DFT results

reaction Ru(CH2CHCHCH2)(PhEt)* → Ru(CH2CHCHCH)(PhEt)* + H* on Ru(0001) precovered with 0.6 PhEt per nm², 1.59 nm² cell, PhEt: ethylbenzene / rev-vdW-DF2 (remark: this method missed its lab check on clean surfaces' barriers) / Ea,app (from the gas-phase reactant): -2.88 eV / change in transition-state energy from the clean surface, with both energies relative to the gas: 0.19 eV
fluorinated α-Al2O3(0001), with 10.2 F per nm², reaction Al* + F* + Hacnac(g) → Al(acnac)* + HF(g) (acnac = 4-iminopent-2-en-2-olate) at a top Al atom (originally bonded to 3 F and 3 O), in a rebuilt form of the surface, 1.37 nm² cell / HSE06-D3(BJ)//r2SCAN+rVV10 (remark: not checked against measurements; the surface has many rebuilt forms, and lower ones may exist) / reaction energy of the ligand's uptake: -2.01 eV
hydroxylated monoclinic HfO2(-111), with 2.3 terminal OH and 2.3 bridging OH per nm², C atom (in C5H12CuSi; bonded to 2 H, C and Cu) of the adsorbed product of the step O-H* + Cu(hfac)(vtms) → O-Cu(vtms)* + Hhfac (vtms = vinyltrimethylsilane), coverage 0.76 per nm² / HSE06 ΔSCF on r2SCAN+rVV10 geometries (remark: its lab check passed, but had no case like this; the product may have lower forms) / EB(C 1s) (adsorbate-free surface E_vac = 0, calibrated to one experimental line): 289.98 eV
Zr (No. 194), Cr in solid solution / DFT-r2SCAN (remark: this method missed its lab check on differences between solutes) / equilibrium Ea for diffusion via vacancies, from the ground-state site: 3.06 eV
second transition state in the aqueous cleavage of the Ge-Ge bond of GeH2(OH)-GeH3 (a cluster model of germanium) by OH⁻ with N(CH3)4⁺, 3 further explicit waters, etchant at 1 mol/L, its parts already together, associative path; at this point: Ge-Ge breaks / B3LYP-D4/C-PCM / Ge–Ge_LG distance (LG: leaving group): 3.276 Å / absolute value of the imaginary frequency: 56 cm^-1
V_O near the Al2O3/InAs(001) interface (In-terminated InAs), InAs side of interface 2 between the lower cation-terminated InAs(001) surface and Al2O3, depth 0.2 Å, site bonded to 1 Al and 2 In / DFT-HSE06 (remark: one site in one model; shallow levels aren't counted; includes a wider rearrangement of the stack) / q (E_VBM ≤ EF ≤ E_CBM, InAs): 2 e
initially bare Ge(100), with buckled dimers (p(2×2)), then modified (added HBr: 0.8 per nm²), recoil ejection of GeBr from the surface, kick along the outward normal to the group GeBr as a whole, which has 3 Ge-Ge bonds to the surface and whose Ge lies 2.23 Å below the highest atom, 1.28 nm² cell at 0 K, one trajectory after a recoil of 7.327 eV / r2SCAN molecular dynamics / magnetic moment summed over the atomic spheres of the GeBr at 18.39 fs: 0.00 Bohr magnetons / magnetic moment summed over the atomic spheres of the GeBr at 35.99 fs: 0.00 Bohr magnetons / magnetic moment summed over the atomic spheres of the GeBr at 57.99 fs: 0.00 Bohr magnetons / magnetic moment summed over the atomic spheres of the GeBr at 82.19 fs: 0.00 Bohr magnetons / magnetic moment summed over the atomic spheres of the GeBr at 108.59 fs: 0.00 Bohr magnetons / magnetic moment summed over the atomic spheres of the GeBr at 141.59 fs: 0.00 Bohr magnetons
Si(CH2SiH3)(OH)2-NHSiH3 + NH4⁺/F⁻ (aqueous Si–N cleavage, SiCN cluster model), microsolvated by 3 additional H2O, c(preassociated etchant) = 1 mol/L, associative path / ωB97M-V/C-PCM//B3LYP-D4 (remark: this method missed its lab check; the change with temperature is unreliable; ωB97M-V's Si-N barriers are far below those from measured etch rates) / per-bond log10 TST rate (rate in s⁻¹) for 1 M preassociated etchant at T = 80 °C: 3.0
fcc Cu Σ7 (321)[-111] symmetrical tilt boundary containing P, interstitial site of lowest energy, 1 impurity atom per 0.96 nm² / DFT-r2SCAN (remark: this method missed its lab check) / energy of the segregated solute minus that of the solute on a substitutional site in bulk Cu: -0.33 eV
a-InGaZnO (In:Ga:Zn = 2:1:1), O atom (bonded to 3 Ga; 3.51 Å from the defect) at an O vacancy (charge +2; the missing O was bonded to 2 Ga and 1 Zn; nearest metals Ga at 1.8 Å, Zn at 1.9 Å, Ga at 2.7 Å, Ga at 2.7 Å and Ga at 3.4 Å) / DFT-r2SCAN (remark: such values missed their lab check; a learned potential made the glass) / electric quadrupole coupling constant C_Q of the O-17 nucleus: 5.51 MHz / asymmetry parameter of the nuclear quadrupole interaction: 0.52
monoclinic O2Zr, (C(O) + Cl(O)) complex, ground-state configuration in each charge state / DFT-r2SCAN (remark: the supercell may bias an open shell's anisotropy; unreliable, as a carrier is only weakly bound; not checked against measurements) / gradient of formation energy against tensile biaxial strain, (001) plane, charge -2, p-type limit (EF at VBM): -380 meV/% / dE^f/dε under [100] uniaxial tension, charge state -2, EF = EV: -129 meV/%
α-cristobalite-type SiO2(101) with a surface NH2 concentration of 4.9 × 10¹⁸ m⁻², surface N atom (bonded to 2 H and Si, and to Hf of the adsorbate; level with the adsorbate-free surface's top heavy atom) beside intact adsorbed HfCl4, surface concentration Γ = 0.61 nm⁻² / r2SCAN on r2SCAN+rVV10 geometries (remark: one of several forms of this termination; the surface is metastable, as it has a lower form) / Bader effective charge of nitrogen in the ground state: -1.67 e / Bader charge of N with the core hole (hole charge included): -1.50 e
titanium-doped o-HfO2 (Pbcn), dopant content 6.25% of cation sites, in-plane cell vectors of the polar phase's (001) plane scaled by +1% biaxial strain, own orientation of lowest energy, one special quasi-random Hf30Ti2O64 cell / DFT-r2SCAN (remark: not checked against measurements) / film energy relative to the polar orthorhombic phase (Pca2_1) film: 50.6 meV per formula unit
cubic O3Y2, (Al(Y) + Hf(Y)) complex, ground-state configuration in each charge state / DD-r2SCAN (remark: not checked against measurements) / relaxation volume ΔV_rel of the 0 charge state: -14.0 Å3
amorphous Ga2O3, O atom (bonded to 3 Ga at 1.88 to 1.95 Å), defect-free, quenched sample 8 / HSE06 on r2SCAN geometries (remark: such values missed their lab check; a learned potential made the glass) / electric quadrupole coupling constant C_Q of the O-17 nucleus: 5.00 MHz
4H-SiC (P63mc), C on Si's site next to interstitial F, on the hexagonal site of Si, net spin 0 μB at charge +1 and 1 μB at charge 0 / DFT-r2SCAN (remark: one charge is never the lowest (negative U); such barriers missed their lab check, and real ones can be far lower) / classical electron-capture energy barrier from the crossing of the configuration-coordinate curves, initial charge +1: 0.15 eV / nonradiative electron capture barrier in the Marcus approximation, charge state +1 before capture: 0.17 eV / hole capture barrier Eb (classical, CCD, initial charge state q = 0): 0.43 eV / Marcus barrier for valence-band hole capture by the 0 charge state: 0.35 eV
ligand-exchange pathway from GeCl3CH3 + Al(CH3)3 to GeCl2(CH3)2 + Al(CH3)2Cl in the gas phase / ωB97X-D3(BJ) / Ge–C internuclear separation for the new bond in the first-listed product: 1.93 Å / Ge-C Mayer BO (bond formed, product 1): 1.08 / charge on Ge in the first product from Hirshfeld population analysis: 0.43 e / length of the new aluminum–chlorine bond in the second reaction product: 2.11 Å / Mayer bond index for the Al-Cl bond formed in the second product: 1.14 / Hirshfeld partial charge q(Al) in the second product: 0.58 e
gas-phase dissociation TiH(iPr)3⁻ → TiH(iPr)2⁻ (rearranged) + iPr / ωB97M-V//ωB97X-D3(BJ) (remark: not checked against measurements) / dissociation energy D_0: 2.62 eV
CdTe (No. 216), stretched along [210], otherwise unconstrained / RPBE / true tensile stress σ at ε = 1%: 0.29 GPa / true tensile stress σ at ε = 2.5%: 0.73 GPa / true tensile stress σ at ε = 5%: 1.47 GPa / true tensile stress σ at ε = 7.5%: 2.18 GPa / true tensile stress σ at ε = 10%: 2.84 GPa / true tensile stress σ at ε = 12.5%: 3.43 GPa
beta-N4Si3 (No. 176), (Hf(Si) + Hf(Si)) complex, charge -1, spin 1/2, about C1 symmetry, nucleus: N with 2 Si at 1.67 to 1.68 Å and 1 Hf at 2.02 Å, 2.02 Å from the atom with the most spin / PBEsol on HSE06 geometries / isotropic part of the nitrogen-14 hyperfine tensor: 7.39 MHz / ¹⁴N anisotropic hyperfine constant b (A∥ = a + 2b): 1.72 MHz / ¹⁴N quadrupole coupling constant e²qQ/h: 1.33 MHz / ∫(ρ↑ − ρ↓) dV over the atom's Voronoi cell: 0.056 electrons
Si0.5Ge0.5(100)-(2×1):H (one H per dimer atom), etch step (*Ge)2(*SiH)Ge• + CHF3(g) → (*Ge)2(*SiH)GeF + CHF2(g) (the dangling bond taking F from CHF3), simulation box with 1.22 nm² in-plane area / rev-vdW-DF2//r2SCAN+rVV10 (remark: r2SCAN+rVV10 missed its lab check on barriers; one random arrangement of the alloy; semilocal DFT tends to lower or remove radicals' barriers) / forward barrier from the adsorbed state: 1.23 eV / transition-state energy relative to the separated reactants: 1.04 eV / reverse barrier from the adsorbed products: 0.55 eV / overall activation barrier including desorption (largest uphill energy difference from any state to a later one): 1.23 eV
the gas-phase oxidative addition Ru(cymene) + H2S → RuH(cymene)(SH), cymene: p-cymene / transition-state theory with Eckart tunneling on ωB97M-V//ωB97X-D3(BJ) (ωB97X-V for some structures) (remark: this method missed its lab check on rates; in ωB97M-V at 300 °C it's limited by collisions, so only an upper bound; needs a change of spin, so may be far slower; overstated, as the saddle lies below the reactants; may be far slower at low pressure) / decadic logarithm of the infinite-pressure rate coefficient in cm³ s⁻¹ molecule⁻¹ for the triplet route at 100 °C: -9.4 / decadic logarithm of the infinite-pressure rate coefficient in cm³ s⁻¹ molecule⁻¹ for the triplet route at 200 °C: -9.3 / decadic logarithm of the infinite-pressure rate coefficient in cm³ s⁻¹ molecule⁻¹ for the triplet route at 300 °C: -9.3 / decadic logarithm of the infinite-pressure rate coefficient in cm³ s⁻¹ molecule⁻¹ for the triplet route at 400 °C: -9.3
Na-for-Ti substitution in amorphous TiB2, average over sites / PBEsol on r2SCAN geometries (remark: not checked against measurements; a learned potential made the glass) / substitutional defect formation energy (bulk Na and bulk Ti reservoirs): 3.87 eV
CuAl2 (I4/mcm), Re on Al's site, rich limits set by the pure elements or spontaneous vacancies, ignoring other compounds / PBEsol on r2SCAN geometries (remark: not checked against measurements) / Re impurity formation energy in the Cu-rich limit, referenced to bulk Re: 0.91 eV / Re impurity formation energy in the Al-rich limit, referenced to bulk Re: 1.17 eV